Simulation summary

At the r2SCAN level, Al3B2 [#166] shows a ΔEf of 0.02 eV atom⁻¹.
At the r2SCAN+rVV10 level, Ca5P3 [#62] (remark: the magnetic order is undecided) shows a largest atomic magnetic moment of 0.07 μ_B.
According to r2SCAN+rVV10, As4Hg3I2O12 [#2] has a bulk modulus B of 43 GPa.
At the r2SCAN level, BC2NiY2 [#129] shows a magnetic moment per atom of 0.00 Bohr magnetons per atom.
According to r2SCAN+U, MgO16Ti4V7 [#166] has a ΔEf of -2.75 eV atom⁻¹.
According to HSE06, AcAgS2 [#166] has a calculated smallest valence-to-conduction band separation at the same k-point of 4.09 eV.
At the r2SCAN level, AuMgTi2 [#11] shows a theoretical density of 7.51 g/cm3, a formation energy with respect to competing phases of 136 meV/atom, a cohesive energy per atom of 3.89 eV atom⁻¹ and a density of states at the Fermi level of 0.43 per eV per atom.
According to r2SCAN, AsFeNiSb (110) [#11] has a workfunction of 4.77 eV.
At the HSE06 level, Au3HO8Se2 [#12] shows a calculated band gap of 2.59 eV.
At the r2SCAN level, CoHf2Mn [#225] shows a mean atomic volume of 15.5 Å3/atom.
According to r2SCAN, Al2Si2Sr [#164] has a theoretical density of 2.91 g/cm3, a formation energy with respect to competing phases of -63 meV/atom, a cohesive energy per atom of 4.02 eV atom⁻¹ and a density of states at the Fermi level of 0.08 per eV per atom.
According to r2SCAN, B3Pd [#2] has a mean atomic volume of 9.4 Å3/atom.
At the r2SCAN level, GaO [P63/mmc] shows a magnetic moment per atom of 0.00 Bohr magnetons per atom.
At the r2SCAN+U level, Cu2O5Ti [#63] shows a calculated smallest valence-to-conduction band separation at the same k-point of 1.24 eV.
At the r2SCAN+rVV10 level, AgNiPS4 [#140] shows a magnetic moment per atom of 0.00 Bohr magnetons per atom.
At the r2SCAN level, N4Ta2Ti3 [#164] shows a magnetic moment per atom of 0.00 Bohr magnetons per atom.
At the r2SCAN level, the (010) surface of CaSiN2 [Cmce] shows a surface energy of 0.78 J/m².
At the r2SCAN+U level, La2NiO5 [#7] (remark: the magnetic order is undecided) shows a largest atomic magnetic moment of 1.42 μ_B, a saturation magnetic polarisation Js of 0.11 T, an abs((N_↑ − N_↓)/(N_↑ + N_↓)) at EF of 100 % and a min(E_non-FM) − EFM of 0.0 meV per magnetic atom.
At the HSE06 level, kyanite (Al2O5Si) shows a calculated band gap of 7.70 eV. When Al2O5Si (P-1) is measured, the band gap is 9.4 eV (kyanite, 300 K, normal-incidence specular reflectance).
At the r2SCAN+rVV10 level, AsScSe2V [#129] shows a theoretical density of 4.69 g/cm3, a formation energy with respect to competing phases of 296 meV/atom, a cohesive energy per atom of 4.57 eV atom⁻¹ and a density of states at the Fermi level of 0.09 per eV per atom.
According to r2SCAN, thulium(II) telluride [#109] (remark: 4f moments left out) has a magnetic moment per atom of 0.00 Bohr magnetons per atom.
At the r2SCAN+U level, CaCu3O4 [#223] shows a largest atomic magnetic moment of 0.59 μ_B, a saturation magnetic polarisation Js of 0.00 T and a min(E_non-FM) − EFM of -73.8 meV per magnetic atom.
According to r2SCAN+rVV10, MoSe3Y [#2] has a ΔEf of -1.34 eV atom⁻¹.
At the r2SCAN+U level, Co4Fe8O30P3V3 [#5] shows a bulk modulus B of 140 GPa.